a mean-field microkinetic model on r2SCAN+rVV10//rev-vdW-DF2 (worse than guessing on published processes) gives thermal ALD of Ni2Si on Ni-terminated δ-Ni2Si(100) (axes b < a < c) from Ni(CH2CHCH2)Cp, then SiH3N(CH3)2 (doses: 10 Pa for 2 s then 100 Pa for 10 s, with 5 s purges) (remark: this model missed its lab check; growth from the precursor alone may be false; the precursor already loosens a ligand as it lands; the model has no sink for the precursor's carbon, so any that stays limits growth; saturation is unsure, as dense layers rebuild the surface; no growth of Ni2Si, with solid C favoured; that may be false, as this functional puts deposition too far uphill; not yet steady) a net number of Ni atoms deposited per unit area per cycle at 100 °C of 0.13 atoms/nm² and a net number of Si atoms deposited per unit area per cycle at 100 °C of 0.25 atoms/nm².